Calculated properties

With transition-state theory on r2SCAN+rVV10, we obtain for the reaction N-H* + MoCl5 → N-MoCl4* + HCl on amino-functionalized HfO2(001) (monoclinic phase, μ-NH2 coverage 3.8/nm², μ-OH coverage 3.8/nm²) (10 Pa gas pressure, 1.06 nm² cell) (remark: this method missed its lab check on sticking probabilities; other bonds change too; the adsorbed molecule has a nearly broken bond; the slab has a lower form; with estimated vibrations) a log10 of the net rate per site in s⁻¹, ignoring competing reactions (150 °C) of 1.9, a log10 of the net rate per site in s⁻¹, ignoring competing reactions (250 °C) of 3.9, a log10 of the net rate per site in s⁻¹, ignoring competing reactions (350 °C) of 4.1 and a log10 of the net rate per site in s⁻¹, ignoring competing reactions (450 °C) of 4.0.